| crystal | space group | case | functional | surface energy [J/m²] |
|---|---|---|---|---|
| calcium lanthanum titanium oxide CaLa<sub>2</sub>TiO<sub>6</sub> | No. 14 | (111) face, O termination above O and 2 O | DFT-r2SCAN | 0.98 |
| Ag6 O8 S1 Si1 | No. 141 | (112) face, Ag termination above AgO | DFT-r2SCAN | 0.57 |
| aluminum selenide Al<sub>2</sub>Se<sub>3</sub> | No. 9 | (010) face, Al termination above AlSe<sub>3</sub> | DFT-r2SCAN | 0.42 |
| calcium bismuth rhodium oxide CaBi<sub>2</sub>RhO<sub>6</sub> | No. 14 | (010) face, a half layer of O termination above O, BiO, CaRh, BiO, O and 2 O | DFT-r2SCAN | 0.86 |
| Ba2 Cl1 N1 | No. 166 | (0001) face, a half layer of Cl termination above Ba | r²SCAN+rVV10 | 0.62 |
| scheelite-type KTcO<sub>4</sub> | - | (001) face, 2 O termination above KTc | DFT-r2SCAN | 0.20 |
| cesium chromium chloride Cs<sub>3</sub>Cr<sub>2</sub>Cl<sub>9</sub> | No. 194 | (0001) face, Cs termination above 3 Cl | r²SCAN+U+rVV10 | 0.19 |
| Ge1 Se8 V4 | No. 119 | (110) face, 2 Se termination above 2 Se and 2 V | DFT-r2SCAN | 0.24 |
| intermetallic SrAg<sub>2</sub>Al<sub>3</sub> | No. 191 | (10-11) face, a half layer of Al termination above Ag | DFT-r2SCAN | 1.17 |
| aluminum titanium oxide Al<sub>2</sub>TiO<sub>5</sub> | No. 36 | (010) face, O (out of AlO<sub>2</sub>) termination above Ti, O, O, Al, AlO (out of AlO<sub>2</sub>) and 2 O | DFT-r2SCAN | 1.44 |
| VCoB3 | Cmcm | (010) surface, ending in Co over B | DFT-r2SCAN | 2.73 |
| intermetallic Y<sub>2</sub>In | No. 194 | (0001) face, Y termination above Y<sub>2</sub>In<sub>2</sub> | DFT-r2SCAN | 1.18 |